DFT results

Task: estimate the HSE06 result for SrCaPd4Sn2 (P-6m2).
Answer: density of states within about 0.4 eV of the Fermi level 0.372 states/eV per atom

Task: estimate the PET-OMat-S (machine-learned potential) result for tetragonal Ta4Pt5Zn (P4/mmm) (remark: without LO-TO splitting).
Answer: highest zone-center phonon 193 cm⁻¹

Task: estimate the LDA result for orthorhombic Ba5Bi3O (Fmmm).
Answer: density of states within about 0.4 eV of the Fermi level 0.280 states/eV per atom

Q: What does LDA give for the (010) face of orthorhombic TiIr2 (Cmmm) (11.8 Å film) (remark: doubtful: it includes the strain energy of another functional's geometry)?
A: The surface energy is 3.32 J/m².